DFT results

- F2O6P2Ti (P-3m1): HSE06 calculated smallest direct gap 4.03 eV
- Ag2AsS4Tm (C2): r2SCAN+rVV10 (remark: 4f moments left out) magnetic moment per atom 0.00 μB per atom
- Li2MoO6Te (R3): r2SCAN, static, by perturbation theory d_powder(ω = 0) 8.45 pm/V, directional maximum of static d_SHG for like polarizations 12.61 pm/V
- NaIn(CO3)2 (P21/c): r²SCAN volumetric mass density 3.76 g/cc, energy above the lowest-energy combination of other phases 38 meV per atom, cohesive energy Ec 5.28 eV per atom
- potassium lanthanum fluoride (KLaF4) (P4/mmm): r2SCAN, Reuss's bound at 300 K bulk modulus (Reuss bound) at 300 K calculated with r²SCAN 50.7 GPa
- BBaBrH4 (R3m): r2SCAN, for one domain at 0 K absolute c-axis piezoelectric strain coefficient d33 20.0 pC/N
- strontium aluminum selenide (SrAl2Se4) (Cccm): r2SCAN with independent particles and G0W0's gap electronic contribution to the relative permittivity at the independent-particle level 4.72, Abbe number Vd 23.4, spread of the absorption onset energy E_onset between polarisations 0.10 eV, linear absorption coefficient at a wavelength of 230 nm 9.62 per μm
- Br4Sb2Zn5 (P31m): r2SCAN+rVV10 volumetric mass density 4.42 g/cc, energy above the lowest-energy combination of other phases 54 meV per atom, cohesive energy Ec 2.33 eV per atom